Computed values

Within HSE06, sodium stannate (Na2SnO3) (No. 12) is found to have a formation energy per atom of -1.7 eV per atom. When Na2SnO3 (phase not stated) is measured, the formation enthalpy is -276 kcal/mol, or -1.99 eV/atom (298 K).

Within r2SCAN, Sn2Mg6Ge (No. 164) is found to have a formation energy per atom of -0.3 eV per atom.

Pd3Mo2 (No. 12) was studied in r2SCAN, where its formation energy per atom equals 0.0 eV per atom.

ScTi2N2 (R-3m) was studied in r2SCAN, where its formation energy per atom equals -1.7 eV per atom.

GeAs4Se4 (No. 164) was studied in r²SCAN+rVV10, where its formation energy per atom equals -0.1 eV per atom.

Within r²SCAN+rVV10, ZnHg2Te3 (No. 9) is found to have a formation energy per atom of -0.3 eV per atom.

Within r²SCAN+rVV10, CsSnSbTe3 (P3m1) is found to have a formation energy per atom of -0.5 eV per atom.

Within HSE06+D3, CdAl4As4Se (I-4) is found to have a formation energy per atom of -0.5 eV per atom.

Within r2SCAN, InCrRh2 (No. 225) is found to have a formation energy per atom of -0.3 eV per atom.

fcc rhodium was studied in r2SCAN, where its formation energy per atom equals 0.0 eV per atom.

Within r2SCAN, W23RuN48 (No. 21) is found to have a formation energy per atom of -0.2 eV per atom.

RuNb2Ta3 (No. 74) was studied in r2SCAN, where its formation energy per atom equals -0.2 eV per atom.